Computed values

Within HSE06 hybrid DFT, Mo adatom on free-standing monolayer 2H-WSe<sub>2</sub> (remark: the same atoms are lower as another defect; such sites, shapes and spins missed their lab check) is found to have a height of the Mo atom above the outermost atomic plane (q = 0) of 2.28 angstrom and a Bader charge of Mo for the defect in charge state 0 of 0.29 e.